gaseous B2Br4⁻, doublet, anion of: diboron tetrabromide | ωB97X-D3(BJ) | Hirshfeld charge on each Br atom -0.19 e | Hirshfeld charge on each B atom -0.12 e | Hirshfeld spin population on each Br atom 0.07 | Hirshfeld spin population on each B atom 0.35